[rev-vdW-DF2] single Co atom adsorbed on the bare (001) surface of monoclinic WO3, unreacted with the surface (remark: the same calculation in r2SCAN+rVV10 missed its lab check; may include a change of the surface itself; an atom lies within the surface): binding energy relative to the free atom (positive = bound) = 3.71 eV
[ωB97M-V/SMD//B3LYP-D4] wet-etch step in which HCl in water breaks the Mo-O bond of the MoO3 cluster model MoO2(OH)-OMoO2OH, 3 further explicit waters, etchant at 1 mol/L, its parts already together, a path on which the metal first binds the new group (remark: this method missed its lab check; the metal has fewer neighbors than in many solids, so may react far more easily than its film; the metal may hold too few waters; ωB97M-V's barriers on metals are below measured ones; forms with a further bridge, which can be much lower, were left out): ΔE‡_elec(gas) contribution to ΔG‡ (25 °C) = 40.5 kJ/mol, solvation contribution to the Gibbs free energy of activation (implicit solvent, 25 °C) = 5.3 kJ/mol, zero-point correction to the Gibbs free energy barrier at 25 °C = -6.1 kJ/mol, thermal enthalpy contribution to the Gibbs free energy of activation at 25 °C = -1.6 kJ/mol, −TΔS contribution to ΔG‡ at 25 °C = 2.6 kJ/mol
[HSE06-D3(BJ)//r²SCAN+rVV10] clean bixbyite-type In2O3(111), etch step *OH + *OH → *O + H2O(g) (H2O forming from OH and a neighbouring OH; once the site has reacted with 2 HCl), 1.78 nm² cell (remark: not checked against measurements; the initial surface may have a lower form): reaction energy ΔE with the products at infinite separation = 2.66 eV
[optB88-vdW//rev-vdW-DF2] the reaction H2O2* → OOH* + H* on Rh(111) precovered with 3.0 PF3 per nm², 1.01 nm² cell (remark: not checked against measurements; an adsorbed state may be short-lived): surface reaction energy ΔE, each adsorbate in its own cell = -0.19 eV
[GGA-PBEsol] RuAl (Pm-3m, No. 221), O adatom on the (110) surface, unreconstructed, with the step along [1-11], on the vicinal (5 4 -1) surface with terraces 10.9 Å wide, one O per 10.3 Å of step, with O at the step, bonded to 1 Al of the step's foot, 1 Ru of the terrace, 1 Ru of the step's foot and 1 Ru of the step's edge (remark: not checked against measurements; on a coarse k-mesh; may be a saddle): energy relative to the most stable step site = 0.36 eV
[HSE] ordered Hf0.5Zr0.5O2 (Pc, No. 7), fluorine–fluorine complex (F_{O}–F_{O}), polar orthorhombic phase, Hf and Zr in alternate (001) planes, charge -1, spin 1/2, on the O site with 1 Hf and 2 Zr at a mean 2.11 Å and the O site with 1 Hf and 2 Zr at a mean 2.11 Å, about C1 symmetry, nucleus: F with 1 Hf at 2.11 Å and 2 Zr at 2.14 to 2.32 Å, part of the defect, 2.32 Å from the atom with the most spin (remark: this charge is never the stable one; in a test radical the isotropic part was over 25% off the all-electron value): isotropic ¹⁹F hyperfine coupling constant = 40.4 MHz, anisotropic ¹⁹F hyperfine constant b (A∥ = a + 2b) = 22.3 MHz
[r²SCAN] N at the O site near the Al0.25Ga0.75N(0001) interface with Al2O3 on top, 1.7 Å into the amorphous Al2O3 from interface 2, the N face, (000-1), of Al0.25Ga0.75N against Al2O3, at a site bonded to 3 Al (remark: one site in one model; the defect moves or rebonds away from this site; the same calculation in HSE06 missed its lab check): Hubbard U of the defect level, U_eff, with q = 0 as the middle charge state = 1.08 eV
[HSE06 on r²SCAN geometries] amorphous In-Ga-Zn oxide (In:Ga:Zn = 1:2:1), Ga atom (bonded to 4 O; to 5 O without the defect; 2.28 Å from the defect) at an O vacancy (charge +2; the missing O was bonded to 1 In, 2 Ga and 1 Zn; nearest metals In at 2.2 Å, Ga at 2.3 Å, Ga at 2.3 Å, Zn at 2.4 Å and Ga at 3.2 Å) (remark: such values missed their lab check; a learned potential made the glass; includes a lasting rearrangement of the glass): ⁷¹Ga quadrupolar coupling constant C_Q = -10.4 MHz
[HSE] ZnO, rhenium incorporated on the zinc sublattice (Re_{Zn}), net spin 2 μB at charge +3 and 3 μB at charge +2 (remark: such values missed their lab check): ΔE_rel at q = +3, initial geometry q = +2 = 1.38 eV, HR factor, q = +3, starting at the q = +2 geometry = 51, effective phonon energy ħΩ in charge state +3, along the +3/+2 configuration coordinate = 24 meV, effective phonon energy ħΩ in charge state +2, along the +3/+2 configuration coordinate = 26 meV, PL band width W(0 K) for hole capture by the +2 state = 0.46 eV
[LAK on r²SCAN geometries] amorphous oxide of In and Ga in the atomic ratio 1:2, O atom (bonded to 1 In and 2 Ga; 2.62 Å from the defect) at an O vacancy (charge 0; the missing O was bonded to 3 Ga; nearest metals Ga at 1.5 Å, Ga at 1.5 Å, Ga at 2.4 Å, Ga at 3.0 Å and Ga at 3.0 Å) (remark: such values missed their lab check; a learned potential made the glass): ¹⁷O quadrupolar coupling constant C_Q = 4.29 MHz
[PW6B95-D3(BJ)//ωB97X-D3(BJ)] gas-phase conversion of Ga(C2H5)2(NH2) to Ga(C2H5)(NH2)2 via protonolysis by NH3 with release of C2H6: 298 K reaction enthalpy = -56.2 kJ/mol
[RPBE on rescaled r²SCAN geometries] Ir (Fm-3m, No. 225), (111) cleavage with Be replacing Ir atoms at the fracture plane, 3.91 Be per nm² or 1 per 4 primitive cells of the plane, neutral cell, cut between atomic planes 2.22 Å apart (remark: not checked against measurements): change in unrelaxed cleavage energy per Be atom with respect to the pristine crystal = 0.33 eV, maximum traction under rigid separation (estimated at the r2SCAN peak-traction opening) = 37.0 GPa, estimated change in peak cohesive stress (σ_max − σ_max,pure)/σ_max,pure at the r2SCAN peak-traction opening = -0.9 %
[HSE] polar orthorhombic (Pca21) HfO2 with C on 3.12% of the anion sites and compensating vacancies on 3.12% of the O sites, stress-free, Hf32C2O60 cell: tr(ε^S)/3 (static, relative) = 22.3, static dielectric tensor component ε11 at fixed strain, with 1 along the long axis a = 19.3, εb at fixed strain (static) = 23.9, low-frequency dielectric constant along [001], the polar axis, at constant strain = 23.7
[binary-encounter-Bethe (BEB) theory on G0W0 levels//ωB97X-D3(BJ)] gaseous SiH3(NHMe), name: (methylamino)silane (remark: not checked against measurements): total electron impact ionisation cross-section at 10 eV = 0.0778 Å², total electron impact ionisation cross-section at 12 eV = 0.353 Å², total electron impact ionisation cross-section at 15 eV = 1.39 Å², total electron impact ionisation cross-section at 20 eV = 3.77 Å², total electron impact ionisation cross-section at 30 eV = 7.14 Å², total electron impact ionisation cross-section at 50 eV = 9.66 Å²
[HSE] ferroelectric orthorhombic HfO2, scandium–tantalum complex (Sc_{Hf}–Ta_{Hf}), charge -1, spin 1/2, about C1 symmetry, nucleus: Hf with 7 O at 2.04 to 2.25 Å, 3.51 Å from the atom with the most spin (remark: hardly checked against measurements for such a metal; the electron may be partly the host's own; the isotropic part lacks core polarization): ¹⁷⁷Hf principal hyperfine coupling constant (smallest in magnitude) = 8.68 MHz, intermediate-magnitude principal value of the ¹⁷⁷Hf hyperfine tensor = 9.34 MHz, hafnium-177 hyperfine interaction tensor eigenvalue farthest from zero = 9.75 MHz
[LDA] Zn/W co-doped rocksalt GaN with 25% Zn and 8.33% W on the cation sites, stress-free, one quasi-random Ga32Zn12W4N48 cell (remark: the same calculation in r2SCAN+rVV10 missed its lab check): energy referenced to the wurtzite polymorph = 601.4 meV per formula unit
[LDA] vacancy-compensated Ga-doped Pca2₁ ZrO2, Ga on 6.25% of cation sites and vacancies on 1.56% of O sites, clamped to the polar phase's (001) plane at +3% biaxial strain, in its own lowest orientation, one quasi-random Zr30Ga2O63 cell (remark: not checked against measurements): calculated energy gap (counting any defect levels) = 3.52 eV
[HSE06 on r²SCAN geometries] amorphous 2:3:1 indium-gallium-zinc oxide, O atom (bonded to 3 In and 1 Zn; 3.45 Å from the defect) at an O vacancy (charge +2; the missing O was bonded to 1 In and 2 Ga; nearest metals Ga at 2.2 Å, In at 2.2 Å, Ga at 2.8 Å, Zn at 3.0 Å and In at 3.1 Å) (remark: such values missed their lab check; a learned potential made the glass): ¹⁷O quadrupolar coupling constant C_Q = -2.20 MHz
[GGA-PBEsol] Al/P co-substituted Pca2₁ Hf0.5Zr0.5O2 (Al on 6.25% of cation sites, P on 6.25% of cation sites), stress-free, one quasi-random Hf14Zr14Al2P2O64 cell: tr(ε^S)/3 (static, relative) = 25.1, static dielectric tensor component ε11 at fixed strain, with 1 along the long axis a = 20.8, εb at fixed strain (static) = 25.6, low-frequency dielectric constant along [001], the polar axis, at constant strain = 28.8
[DD-RSH-CAM] ordered ZnSe0.25S0.75 (P-43m, No. 215), rhenium incorporated on the zinc sublattice (Re_{Zn}), an ordered alloy (remark: spin-orbit coupling matters here, and is left out; less sure for a partly filled d or f shell): (3+/2+) triple donor level above the valence band = 0.36 eV, (3+/2+) triple donor level below the conduction band = 3.35 eV, (2+/+) double donor level above the valence band = 0.97 eV, (2+/+) double donor level below the conduction band = 2.74 eV, (+/0) donor level above the valence band = 1.94 eV, donor ionization energy (+/0) = 1.77 eV
[r²SCAN ΔSCF on HSE06 geometries] amorphous ZrO2 on amorphous Al2O3, Zr atom (bonded to 5 O at 2.01 to 2.12 Å; 3.6 Å from the defect's centre; 0.8 Å into the amorphous ZrO2 from the interface) at an O vacancy (charge +2; 4.1 Å into the amorphous ZrO2 from the interface) in a stack (remark: atoms' shifts narrowly missed their lab check; one small model of the interface; includes a wider rearrangement of the stack): ΔEB(Zr 3d) referenced to the average line position inside the a-ZrO2 layer without the defect = 0.63 eV
[PBEsol on rescaled r²SCAN geometries] Pd2Si (P-62m, No. 189), freestanding [2-1-10]-oriented nanowire, 0.87 nm in diameter,, 27 atoms per repeat, as Pd18Si9 (remark: partly reconstructed from the ideal cut): electronic density of states at the Fermi energy, N(EF) = 0.275 states/(eV atom)
[HSE06 ΔSCF on r²SCAN geometries] amorphous oxide of In and Ga in the atomic ratio 3:1, In atom (neighbours O at 2.04, 2.15, 2.17, 2.21 and 2.27 Å; nearest metal Ga at 2.97 Å; 2.4 Å from the defect) at an O vacancy (charge +2; the missing O was bonded to 2 In and 1 Ga; nearest metals In at 2.3 Å, Ga at 2.3 Å, In at 2.4 Å, Ga at 3.2 Å and In at 3.4 Å) (remark: not checked against measurements; a learned potential made the glass; includes a lasting rearrangement of the glass; without the cell's charged background, about 0.2 eV higher per unit of positive charge): core-electron binding energy shift ΔCEBE of In 3d from the In mean in the defect-free film = 0.67 eV
[HSE] oxygen-vacancy–nitrogen complex near the amorphous HfO2/amorphous SiO2 interface (model no. 2), 1.0 Å into the amorphous HfO2 from interface 1 (remark: one site in one model; a lower structure may be missing; not checked against measurements): energy released on binding a free N atom, with the defect in charge state +2 both before and after = 2.16 eV, binding energy with respect to atomic N (positive = exothermic binding) at EF = EV + Eg/2 of amorphous HfO2 = 4.54 eV
[r²SCAN + harmonic transition-state theory] NiSi2 (Fm-3m, No. 225), helium diffusing interstitially, on the way He takes a site of Si and pushes that atom out (remark: not checked against measurements; a lower path may have been missed): log₁₀ D (D in m²/s) at 100 °C = -51.0, log₁₀ D (D in m²/s) at 400 °C = -30.6, log₁₀ D (D in m²/s) at 800 °C = -21.1, apparent activation energy of the diffusion coefficient at 400 °C = 3.39 eV, base-10 logarithm of the Arrhenius prefactor for diffusion in m²/s at 400 °C = -5.2
[harmonic transition-state theory on rev-vdW-DF2] NiCl2* → NiCl* + Cl* on Al/Ni-terminated NiAl(110) with 7.5 preadsorbed CH3 per nm², 0.94 nm² cell (remark: this method missed its lab check on clean surfaces' barriers; the layer rearranges into a higher form than its reference, and a lower one may exist; the layer has a lower arrangement that the search missed; the saddle has no imaginary mode on a rigid slab; the barrier may be too low, as DFT didn't follow the whole path): log10 kf(200 °C) in s⁻¹ = 6.9, log10 kf(300 °C) in s⁻¹ = 7.9, log10 kf(400 °C) in s⁻¹ = 8.6
[r²SCAN] amorphous Ga-Zn oxide (Ga:Zn = 1:5), O atom (bonded to 1 Ga and 3 Zn; 3.96 Å from the defect) at interstitial H (charge -1; as a hydroxyl; nearest metals Zn at 2.5 Å, Zn at 2.5 Å, Zn at 3.3 Å, Zn at 3.4 Å and Zn at 3.6 Å) (remark: not checked against measurements; a learned potential made the glass; it may ionize in a larger cell; metals trap two of the electrons, and in HSE06 such forms are almost never as stable as charge +1; without the cell's charged background, about 0.2 eV higher per unit of positive charge; with the core hole its sign may differ): initial-state O 1s core-level shift (CLS) from the mean O binding energy in the defect-free film = 0.24 eV, O 1s BE shift (initial state only, same atom, defective minus pristine) = 0.01 eV
[PBEsol on rescaled r²SCAN geometries] RhAl (Pm-3m), P trapped at a vacancy of Rh (remark: not checked against measurements; the small cell strains the interstitial, raising its energy): log₁₀(N_vac/N_host) for a trapped P fraction of 0.5 at T = 100 °C = -55.3, log₁₀(N_vac/N_host) for a trapped P fraction of 0.5 at T = 400 °C = -30.7, log₁₀(N_vac/N_host) for a trapped P fraction of 0.5 at T = 800 °C = -19.4
[r²SCAN on HSE06 geometries] C (Fd-3m, No. 227), aluminum–magnesium complex (Al_{C}–Mg_{C}), charge +1, spin 1, about C3v symmetry: combined contribution of all aluminum atoms to the net spin magnetisation = 0.00 electrons, combined contribution of all carbon atoms to the net spin magnetisation = 1.91 electrons, combined contribution of all magnesium atoms to the net spin magnetisation = 0.09 electrons
[HISS] an O dangling bond (backed by one Si) with added H near the interface of amorphous SiO2 on monolayer MoS2, 0.5 Å into the amorphous SiO2 from interface 1 (remark: one site in one model; a lower structure may be missing; the same calculation in HSE06 missed its lab check): binding energy of H relative to the free atom (positive = bound), Fermi energy at the gap centre of monolayer MoS2 = 5.06 eV, binding energy (positive if bound) relative to a free H atom, Fermi level at the CBM of monolayer MoS2 = 3.99 eV
[RPBE on r²SCAN geometries] Hf (P63/mmc, No. 194), molybdenum diffusion via vacancies, on Hf's site, paired with a vacancy of Hf (remark: the same calculation in r2SCAN missed its lab check on differences between solutes): intrinsic diffusion activation energy (equilibrium vacancies) = 2.73 eV, activation energy for diffusion with a frozen-in vacancy concentration = 0.49 eV
[r²SCAN ΔSCF] amorphous oxide of Ga and Zn in the atomic ratio 1:2, O atom (neighbours Zn at 1.90 Å (which has 4 O), Zn at 1.96 Å (4 O), Zn at 2.01 Å (3 O), Zn at 2.06 Å (5 O); 3.57 Å from the defect) at an O vacancy holding one H (charge -1; as H on metal; the missing O was bonded to 1 Ga and 3 Zn; nearest metals Zn at 1.8 Å, Zn at 1.9 Å, Zn at 1.9 Å, Ga at 2.3 Å and Zn at 3.2 Å) (remark: not checked against measurements; a learned potential made the glass; metals trap two of the electrons, and in HSE06 such forms are almost never as stable as charge +1; without the cell's charged background, about 0.2 eV higher per unit of positive charge): core-electron binding energy shift ΔCEBE of O 1s from the O mean in the defect-free film = -0.87 eV